First-principles data

PtNiAgCu5 (Pmm2); PBE; E_f: 0.02 eV atom⁻¹
tetragonal V2Ni2N (P4/mmm); LDA (remark: doubtful: it includes the strain energy of another functional's geometry); E_f: -0.55 eV atom⁻¹
W2Se3Te (P-3m1), P-3m1 order with 20% unlike pairs; optB86b-vdW (remark: doubtful: it includes the strain energy of another functional's geometry); E_f: -0.40 eV atom⁻¹
BaPbPBr (Pmm2); LAK; E_f: -1.04 eV atom⁻¹